Pd2RhS2 in Ibam, no. 72; DFT (r2SCAN); mean Bader charge (Pd) 0.23 e; mean Bader charge (Rh) 0.27 e; mean Bader charge (S) -0.36 e